{"compound": "(11-20) AlInZnS4 surface", "space_group": "#160", "system": "film thickness 5.9 Å", "method": "PET-MAD-S 1.6 (machine-learned potential)", "surface energy [J/m^2]": 0.50}
{"compound": "(11-20) CdPbSeTe surface", "space_group": "#160", "system": "film thickness 6.5 Å", "method": "DFT (LDA)", "remark": "doubtful: it includes the strain energy of another functional's geometry", "surface energy [J/m^2]": 0.46}
{"compound": "(11-20) AlCo2 surface", "space_group": "#164", "system": "film thickness 7.9 Å", "method": "DFT-r2SCAN", "remark": "doubtful: it includes the strain energy of another functional's geometry", "surface energy [J/m^2]": 2.25}
{"compound": "(001) MoW2Si6 surface", "space_group": "#21", "system": "film thickness 13.2 Å", "method": "DFT-r2SCAN", "surface energy [J/m^2]": 2.11}
{"compound": "(110) ordered Hf0.5Zr0.5O2 surface", "space_group": "#88", "system": "film thickness 5.4 Å", "method": "MACE-MPA-0 (machine-learned potential)", "surface energy [J/m^2]": 1.47}
{"compound": "(11-20) RuW surface", "space_group": "#166", "system": "film thickness 4.1 Å", "method": "PET-OMat-S (machine-learned potential)", "surface energy [J/m^2]": 2.59}
{"compound": "(010) VTa4 surface", "space_group": "#69", "system": "film thickness 6.9 Å", "method": "DFT-PBEsol", "surface energy [J/m^2]": 2.56}
{"compound": "(11-20) Ca2SbCl surface", "space_group": "#156", "system": "film thickness 6.9 Å", "method": "DFT-PBEsol", "surface energy [J/m^2]": 0.54}
{"compound": "(001) IrTiSi2 surface", "space_group": "#11", "system": "film thickness 12.0 Å", "method": "WC", "remark": "doubtful: it includes the strain energy of another functional's geometry", "surface energy [J/m^2]": 2.04}
{"compound": "(11-20) 1H-AlCaSi surface", "space_group": "#187", "system": "film thickness 4.2 Å", "method": "DFT-PBEsol", "surface energy [J/m^2]": 1.14}
{"compound": "B20 CoSi", "space_group": "P213", "system": "(001) surface, 4.4 Å film", "method": "MACE-MPA-0 (machine-learned potential)", "surface energy [J/m^2]": 1.86}
{"compound": "InGa4As5", "space_group": "Imm2", "system": "(100) surface, 8.3 Å film", "method": "SevenNet-l3i5 (machine-learned potential)", "surface energy [J/m^2]": 0.50}